First-principles data

[r2SCAN] molybdenum [Im-3m], ordered alloy with titanium at a site fraction x = 1/16 on the molybdenum sublattice, neutral Mo15Ti cell of symmetry Pm-3m, in tension along [100], other stresses relaxed: distance between the Mo-Mo neighbours that the load stretches most (at 12.5% tensile strain) = 3.576 Å, distance between the Mo-Mo neighbours that the load stretches most (at 15% tensile strain) = 3.672 Å, distance between the Mo-Mo neighbours that the load stretches most (at 17.5% tensile strain) = 3.754 Å